Calculated properties

Ti2Si2O7 (space group C2/m) / HSE06, on the structure from r2SCAN, of the electrons alone, at long wavelengths / Δn: 0.074 / refractive index: 1.843
Ga3BN4 (space group Cm) / r2SCANh, of the electrons alone, at long wavelengths / Δn: 0.045 / refractive index: 2.274
ordered Mg0.25Zn0.75O (space group Cm) / r2SCAN, of the electrons alone, at long wavelengths / Δn: 0.017 / refractive index: 1.954
Cu2ZnSiTe3S (space group Cm) / r2SCANh, of the electrons alone, at long wavelengths / Δn: 0.156 / refractive index: 2.943
Ba4SbCl5 (space group Immm) / HSEsol, of the electrons alone, at long wavelengths / Δn: 0.165 / refractive index: 1.921
ordered Mg0.2Zn0.8Te (space group I-4) / HSEsol, of the electrons alone, at long wavelengths / Δn: 0.000 / refractive index: 2.626
Sr3Ge2Sb4 (space group P21/c) / r2SCAN, of the electrons alone, at long wavelengths / Δn: 0.288 / refractive index: 3.444
InGaSe3 (space group P61) / r2SCANh, of the electrons alone, at long wavelengths / Δn: 0.020 / refractive index: 2.517
ordered Sr0.25Ca0.75O (space group R-3m) / r2SCAN, of the electrons alone, at long wavelengths / Δn: 0.001 / refractive index: 1.880
chalcopyrite MgGeP2 / r2SCANh, of the electrons alone, at long wavelengths / Δn: 0.090 / refractive index: 2.814
MgCdS2 (space group I-42d) / HSEsol, of the electrons alone, at long wavelengths / Δn: 0.002 / refractive index: 2.114
ScGaO3 (space group P63cm) / r2SCAN, of the electrons alone, at long wavelengths / Δn: 0.016 / refractive index: 2.040